Calculated properties

| compound | space group | system | functional | result |
|---|---|---|---|---|
| Nb2Ru2Al | C2/m, #12 | - | DFT-PBEsol | near-Fermi-level density of states (DOS, window half-width ≈ 0.4 eV) 0.831 states/eV per atom |
| Hg2Zn3Se3Te2 | Cm, #8 | (010) facet, d_slab = 6.3 Å | N12-SX | calculated minimum vertical band gap 2.071 eV |